Calculated properties

compound  symmetry  case  method  remark  result
ordered AlTe0.25Se0.5S0.25  P3m1, no. 156  -  PET-MAD-S 1.6+D3(BJ) (machine-learned potential)  -  Voigt–Reuss–Hill shear modulus 17.06 GPa; polycrystalline Young's modulus (Hill) 42.15 GPa; elastic tensor component C11 93.37 GPa; elastic tensor component C12 24.57 GPa; elastic tensor component C13 7.69 GPa; elastic tensor component C33 25.12 GPa
SnTe  -  sheet  revPBE  -  computed min. direct gap 0.860 eV
ordered MgGe0.5Si0.5O3  R3, no. 146  -  HSE06  -  computed band gap Eg 6.26 eV
AuCu3-type YTl3  Pm-3m  -  r2SCAN  doubtful  density of states N(E) averaged over approximately EF ± 0.2 eV 0.482 states/eV per atom